- cubic La₄O (space group Pm3̄m), (111) slab: r2SCAN+rVV10 surface energy γ 0.91 J m⁻²
- Y6Bi5Te7 (space group Pccm): r2SCAN+rVV10 crystal density 7.75 g/cm3, ΔE vs. competing phases 31 meV atom⁻¹, energy of cohesion 4.37 eV atom⁻¹, DOS(EF) 0.16 per eV per atom
- CuAl2-type Ta2Ni (space group I4/mcm): r2SCAN, Reuss's bound at 300 K r2SCAN Reuss-averaged bulk modulus at 300 K 225.9 GPa
- trigonal ScGeSe₃ (space group P3̄1m): r2SCAN+rVV10 modulus of rigidity 19 GPa, Young's modulus of elasticity 48 GPa
- orthorhombic SnAg₃Ge₃SiP₆ (space group I222): Meep, on r2SCAN with the gap of HSE06 extinction ratio of the wire grid at 365 nm 53.7 dB, wire-grid polarizer transmittance at 365 nm 56 %
- trigonal MoVTe₂Cl₂ (space group P3m1), temperature: 300, grain: 50: Boltzmann equation in r2SCAN+rVV10 average phonon linewidth-to-frequency ratio at 300 K from the Boltzmann transport equation with r2SCAN 0.55 %, off-diagonal fraction κOD/κL at 300 K (BTE, r2SCAN) 0.30 %
- Pd2P3S (space group Pbcn): r2SCAN+rVV10 volume 17.4 Å³/atom
- tetragonal WNpO₆ (space group P4): r2SCAN+U lowest optical phonon frequency 106 cm-1
- tetragonal V₆Mg₅O₁₀F₂ (space group P4/mmm), (001) slab: r2SCAN+U surface energy γ 1.13 J m⁻²
- monoclinic strontium nickelate (SrNiO₃) (space group C2/c), (111) slab, non-spin-polarized: r2SCAN+rVV10 (remark: may be polar) surface energy γ 1.48 J m⁻²
- tetragonal chromium(II) fluoride (CrF₂) (space group P4₂/mnm): HSE06 hybrid DFT calculated smallest direct gap 3.43 eV
- monoclinic ZnMgLi₅As₃ (space group Cm): r2SCAN meta-GGA r2SCAN-calculated ε_inf 8.01
- orthorhombic GeSbSe (space group Pnna), carriers: electrons: HSE06 with spin-orbit coupling where it matters, over all directions CBM effective mass 0.35 m₀
- tetragonal lanthanum ditelluride (LaTe₂) (space group P4/nmm): r2SCAN+rVV10 E_form -1.64 eV atom⁻¹
- In3AlTi2Se10 (space group P1): r2SCAN+rVV10 E_form -0.88 eV atom⁻¹
- Be2GeSe4 (space group I-4): TASK calculated energy difference ΔEg between the smallest direct and fundamental band gaps in TASK 0.49 eV
- Hg2TaNbO6 (space group P3): r2SCAN meta-GGA calculated Kane energy EP of the lowest direct interband transition 3.59 eV
- monoclinic Pt₃Ir₂P₁₀ (space group P2₁/c): r2SCAN meta-GGA bulk modulus 195 GPa
- tetragonal Sn₂HfO₆ (space group P4₂/mnm): r2SCAN meta-GGA E_form -2.48 eV atom⁻¹
- hexagonal OsRe₂C (space group P6₃/mmc): DFT (PBEsol) E_form 0.13 eV atom⁻¹
- SeO2 (space group P212121): r2SCAN+rVV10 frequency of the highest optical mode at q = 0 neglecting LO–TO splitting 969 cm-1, Raman shift of the strongest line from 700 to 1400 cm⁻¹ 891 cm-1, Raman efficiency of the most intense line between 700 and 1400 cm⁻¹ 1186.7 10⁻⁹ per cm and steradian, peak area of the strongest Raman mode in the 700–1400 cm⁻¹ region normalized to the area of the entire spectrum 33 %, total Raman scattering efficiency in the 700–1400 cm⁻¹ range (excluding LO modes) 1220.1 10⁻⁹ per cm and steradian
- NiP2 (space group Pnnm): DFT (PBEsol) magnetic moment per atom 0.00 Bohr magnetons per atom
- tetragonal BaLiAs (space group P4/nmm): rev-vdW-DF2 volume 25.9 Å³/atom
- rhombohedral AlBiCl₆ (space group R3): r2SCAN meta-GGA bulk modulus 11 GPa
- Rb5Li8Mg6H8F17 (space group Cmmm): r2SCAN+rVV10 calculated band gap 3.83 eV
- trigonal Hf₂Mg₂Te₄IBr₃ (space group P3m1): r2SCAN+rVV10, with independent particles k_film(193 nm) 1.28, index of refraction of the film at 193 nm 2.27
- orthorhombic Sc₃Se₄ (space group Cmmm): r2SCAN+rVV10 crystal density 4.77 g/cm3, ΔE vs. competing phases -10 meV atom⁻¹, energy of cohesion 5.33 eV atom⁻¹, DOS(EF) 0.29 per eV per atom
- rhombohedral TlSiTe₃ (space group R3̄): r2SCAN meta-GGA calculated smallest direct gap 0.15 eV
- monoclinic SnZrO₄ (space group P2/c): HSE06 hybrid DFT calculated smallest direct gap 4.12 eV
- tetragonal IrRhCa (space group P4₁22), (100) slab: r2SCAN meta-GGA WF 3.61 eV
- Re2IrAl2 (space group I4/mmm): r2SCAN meta-GGA magnetic moment per atom 0.00 Bohr magnetons per atom
- cubic Cu₆RhMg₄P₆ (space group Im3̄m): DFT (PBEsol) bulk modulus 129 GPa